Computed values

[r2SCAN] α-Ta5Si3: weighted surface energy γ̄ (Wulff shape) = 2.54 J/m², surface area fraction of the dominant form on the equilibrium crystal shape = 45 %, flatness of the Wulff construction = 1, equilibrium crystal shape (ECS) elongation = 1.01, ECS sphericity = 0.96, formation energy ΔEf for a 5 nm crystallite = -0.355 eV atom⁻¹
[r2SCAN] trigonal Tl2HfF6 [P-3m1]: weighted surface energy γ̄ (Wulff shape) = 0.17 J/m², surface area fraction of the dominant form on the equilibrium crystal shape = 47 %, flatness of the Wulff construction = 1, equilibrium crystal shape (ECS) elongation = 1.15, ECS sphericity = 0.93, formation energy ΔEf for a 5 nm crystallite = -3.142 eV atom⁻¹
[r2SCAN] tetragonal Gd2Cu2Tl [P4/mbm]: weighted surface energy γ̄ (Wulff shape) = 1.12 J/m², surface area fraction of the dominant form on the equilibrium crystal shape = 45 %, flatness of the Wulff construction = 1.07, equilibrium crystal shape (ECS) elongation = 1, ECS sphericity = 0.95, formation energy ΔEf for a 5 nm crystallite = -0.115 eV atom⁻¹
[r2SCAN] cubic BaOsGa3 [Pm-3m]: weighted surface energy γ̄ (Wulff shape) = 1.00 J/m², surface area fraction of the dominant form on the equilibrium crystal shape = 52 %, flatness of the Wulff construction = 1, equilibrium crystal shape (ECS) elongation = 1, ECS sphericity = 0.93, formation energy ΔEf for a 5 nm crystallite = -0.285 eV atom⁻¹
[r2SCAN] tetragonal MgZnSnO4 [P4122]: weighted surface energy γ̄ (Wulff shape) = 1.48 J/m², surface area fraction of the dominant form on the equilibrium crystal shape = 47 %, flatness of the Wulff construction = 1.02, equilibrium crystal shape (ECS) elongation = 1, formation energy ΔEf for a 5 nm crystallite = -1.999 eV atom⁻¹
[PBEsol] hexagonal PrIr3B2 [P6/mmm], face: (0 0 1): weighted surface energy γ̄ (Wulff shape) = 2.01 J/m², surface area fraction of the dominant form on the equilibrium crystal shape = 32 %, flatness of the Wulff construction = 1.28, equilibrium crystal shape (ECS) elongation = 1, ECS sphericity = 0.95, formation energy ΔEf for a 5 nm crystallite = -0.406 eV atom⁻¹
[PBEsol] orthorhombic ZrVP [Pnma]: weighted surface energy γ̄ (Wulff shape) = 2.383 J/m², surface area fraction of the dominant form on the equilibrium crystal shape = 25 %, flatness of the Wulff construction = 1.02, equilibrium crystal shape (ECS) elongation = 1.02, ECS sphericity = 0.96, formation energy ΔEf for a 5 nm crystallite = -0.936 eV atom⁻¹
[r2SCAN] hexagonal GdNi2Sn [P63/mmc]: weighted surface energy γ̄ (Wulff shape) = 1.357 J/m², surface area fraction of the dominant form on the equilibrium crystal shape = 46 %, flatness of the Wulff construction = 1.19, equilibrium crystal shape (ECS) elongation = 1, ECS sphericity = 0.95, formation energy ΔEf for a 5 nm crystallite = -0.277 eV atom⁻¹